Simulation summary

CaCu4Ga2 (310) surface [P4_2/mnm]; RPBE (remark: on (310), next to Ca, Cu and Ga); activation barrier Ea for dissociating gaseous N2 on the surface, calculated with the RPBE functional 1.84 eV; RPBE energy barrier for N2 dissociation from the molecularly adsorbed state 1.95 eV; transition-state energy ETS for dissociative adsorption of N2 with the RPBE functional 1.839 eV; RPBE dissociative adsorption energy of N2 (adjacent fragments) 0.35 eV
Hf3GaC [Cmcm], interstitial P atom; r²SCAN; Δμ_tot of the cell upon incorporation of a single P atom 0.00 μ_B